Computed values

* Sr₂Pt₃ZnGa₄ (P4̄m2, tetragonal): r²SCAN electronic density of states at the Fermi level N(E_F) 0.46 per eV per atom
* NiPt6In (P4/mmm): r²SCAN electronic density of states at the Fermi level N(E_F) 0.95 per eV per atom
* ScMnGe (Pnma): r²SCAN electronic density of states at the Fermi level N(E_F) 0.64 per eV per atom
* La5Co2Au (I4/mcm): r²SCAN electronic density of states at the Fermi level N(E_F) 0.72 per eV per atom
* In₄Sn₂Bi₅ (C2/m, monoclinic): r²SCAN+rVV10 electronic density of states at the Fermi level N(E_F) 0.40 per eV per atom
* Sc2BiS (R-3m): r²SCAN electronic density of states at the Fermi level N(E_F) 0.52 per eV per atom
* Mg₃Zr (P4/mmm, tetragonal): r²SCAN electronic density of states at the Fermi level N(E_F) 0.52 per eV per atom
* Mn₅Ir (Cmmm, orthorhombic): r²SCAN electronic density of states at the Fermi level N(E_F) 0.40 per eV per atom
* BaCaBi3 (Pnna): r²SCAN+rVV10 electronic density of states at the Fermi level N(E_F) 0.24 per eV per atom
* Hf₃TiZn₂ (P4/mmm, tetragonal): r²SCAN electronic density of states at the Fermi level N(E_F) 0.65 per eV per atom
* Mg₄Ir (I4/m, tetragonal): r²SCAN electronic density of states at the Fermi level N(E_F) 0.35 per eV per atom
* Y₄Pd₃Ga (Pmm2, orthorhombic): r²SCAN electronic density of states at the Fermi level N(E_F) 0.64 per eV per atom
* Ti₃Fe₅ (P4/mmm, tetragonal): r²SCAN electronic density of states at the Fermi level N(E_F) 0.76 per eV per atom
* MnNiZn (Imm2, orthorhombic): r²SCAN electronic density of states at the Fermi level N(E_F) 0.33 per eV per atom
* FeNi5Rh4 (C2/m): r²SCAN electronic density of states at the Fermi level N(E_F) 0.87 per eV per atom
* YRh₂Sn (P4/mmm, tetragonal): r²SCAN electronic density of states at the Fermi level N(E_F) 0.56 per eV per atom